Computed values

When a neutral vacancy on the Zn sublattice (V_{Zn}) (next to 7 Ga and 3 Zn) in LaZn5Ga7 (C2) (26-atom simulation cell) is calculated with r²SCAN+SOC, the N(E) within ~0.4 eV of E_F is 0.326 states/eV per atom.
When Pd7BiAs2 (Fmmm) is calculated with mTASK, the N(E) within ~0.4 eV of E_F is 0.411 states/eV per atom.
We ran r²SCAN+SOC on Bi substituting for Nb (site 3 of 3) in BaNb7O9 (P4/mmm) (1 in 14) and found that its N(E) within ~0.4 eV of E_F is 0.255 states/eV per atom.
We ran r²SCAN+rVV10 on Fe incorporated on the Ir sublattice (Fe_{Ir}) in Mo2Ir3Rh3 (P-6m2) (1 of 9 replaced) and found that its N(E) within ~0.4 eV of E_F is 0.685 states/eV per atom, its near-E_F spin polarization is 0.36 %, its M_tot per cell is 1.468 μB and its maximum local spin moment is 2.593 μB.
When a neutral Ru-on-Ti antisite (Ru_{Ti}) in TiRuIrSn (I-4m2) (32-atom simulation cell) is calculated with r²SCAN+SOC, the N(E) within ~0.4 eV of E_F is 0.371 states/eV per atom.
We ran hybrid DFT (HSE06) on Y3Zn2Ga4 (C2/m) and found that its N(E) within ~0.4 eV of E_F is 0.361 states/eV per atom.
When a neutral Mg-on-Zn antisite in Mg6ZnGa (C2/m) (32-atom cell) is calculated with DFT (r2SCAN), the N(E) within ~0.4 eV of E_F is 0.360 states/eV per atom.
Experimentally, DyRh2Si2 (I4/mmm) has an ordered moment of 9.9 μB (for Dy, neutron diffraction). When DyRh2Si2 (I4/mmm) is calculated with DFT (r2SCAN), the N(E) within ~0.4 eV of E_F is 1.036 states/eV per atom, the near-E_F spin polarization is -61.24 % and the maximum local spin moment is 4.708 μB.
We ran optB88-vdW on a neutral Ni-on-Co antisite in CoPtNi3Al3 (P4mm) (32-atom cell) and found that its N(E) within ~0.4 eV of E_F is 0.685 states/eV per atom.
When Mo substituting for Ti in delta′-Ti2N (I41/amd) (1 in 20) is calculated with DFT-LDA, the N(E) within ~0.4 eV of E_F is 0.526 states/eV per atom.
When a neutral Au-on-Sc antisite (Au_{Sc}) (site 2 of 2) in ScAuGa (P-6m2) (36-atom simulation cell) is calculated with mBEEF, the N(E) within ~0.4 eV of E_F is 0.452 states/eV per atom.
When Cd substituting for Al (next to 8 Al and 4 Ta) in TiTaNiAl5 (P4/mmm) (1 in 20) is calculated with hybrid DFT (HSE06), the N(E) within ~0.4 eV of E_F is 0.423 states/eV per atom, the near-E_F spin polarization is -12.60 % and the maximum local spin moment is 1.224 μB.